Calculated properties

At the DFT-LDA level, polar o-HfO₂ co-doped on the cation sublattice with Y (6.25%) and Ta (6.25%) (coherent with the (001) plane of the polar phase at -2% biaxial strain, in its own most stable orientation, one SQS supercell (Hf₂₈Y₂Ta₂O₆₄)) (remark: not checked against measurements) shows a shortest pseudocubic lattice parameter of 4.889 Å, an intermediate-length cell edge in the pseudocubic setting of 5.085 Å and a longest pseudocubic lattice constant of 5.207 Å.
At the LAK with a full core hole on r2SCAN geometries level, an O atom (neighbours In at 2.02 Å (which has 5 O), In at 2.04 Å (5 O), In at 2.14 Å (6 O)) in a-In-Ga-O (cation ratio In:Ga = 2:1) (defect-free, melt-quenched sample 6, broadened by 1 eV, energy scale aligned to the experimental peak of ZnO) (remark: such values missed their lab check; a learned potential made the glass) shows an O K-edge absorption threshold (taken at a cross-section of 0.25 Mb) of 531.28 eV, a normalized first moment of the O K-edge XAS spectrum over 528–548 eV of 538.26 eV, an oxygen K-edge absorption peak energy (1st of 4 peaks) of 533.0 eV, an energy of the 2nd of 4 maxima in the oxygen K-edge X-ray absorption spectrum of 536.6 eV, a position of the 3rd of 4 oxygen K-edge X-ray absorption peaks of 538.7 eV and an O K-edge XAS peak position (4th of 4 peaks) of 546.5 eV.
At the harmonic transition-state theory on RPBE//rev-vdW-DF2 level, the reaction IrCl3* → IrCl2* + Cl* on Si-terminated IrSi(011) (axes b < a < c) precovered with 3.8 N(CH3)2 per nm² (1.57 nm² cell) (remark: the layer rearranges into a higher form than its reference, and a lower one may exist; an adsorbed state may be short-lived; it may split as it lands; the saddle has no imaginary mode on a rigid slab; an earlier saddle may be higher; may be too fast, as any rise to the separated fragments isn't counted) shows a log10 of the rate constant of the forward reaction in s⁻¹ at 200 °C of 10.5, a log10 of the rate constant of the forward reaction in s⁻¹ at 300 °C of 10.8 and a log10 of the rate constant of the forward reaction in s⁻¹ at 400 °C of 11.0.
According to harmonic transition-state theory on rev-vdW-DF2, the reaction Ru(acac)2(CO)2* + O* → Ru(acac)(CO)2* + CH3C(O)2CHC(CH3)O* on Ru(10-15) (acac: acetylacetonate) (remark: this method missed its lab check on barriers; the barrier may be far too high, as the path may not begin at the reactant's lowest pose; DFT didn't follow the whole path) has a log10 of the forward rate constant in s⁻¹ at 200 °C, per site at unit coverages of -3.7, a log10 of the forward rate constant in s⁻¹ at 300 °C, per site at unit coverages of -0.8 and a log10 of the forward rate constant in s⁻¹ at 400 °C, per site at unit coverages of 1.3.